* reaction Mo((CH3)3CN)2(N(CH3)2)2* + O* → Mo((CH3)3CN)2(CH3NCH2)(N(CH3)2)* + OH* on Mo(111): harmonic transition-state theory on RPBE//rev-vdW-DF2 log10 k_fwd (s⁻¹ per site, unit coverages) at 200 °C 8.4, log10 k_fwd (s⁻¹ per site, unit coverages) at 300 °C 9.1, log10 k_fwd (s⁻¹ per site, unit coverages) at 400 °C 9.6, log10 of the site-normalized backward rate constant in s⁻¹ at unit coverages, 300 °C 5.6
* wurtzite-type AlN containing Hf at 6.25% of cation sites and charge-balancing cation vacancies at 2.08% of cation sites, (0001) layer biaxially strained by -2%, one Al44Hf3N48 quasirandom cell, no configurational averaging: r2SCAN+rVV10 (remark: not checked against measurements) open-circuit longitudinal sound velocity along the c axis 10.06 km/s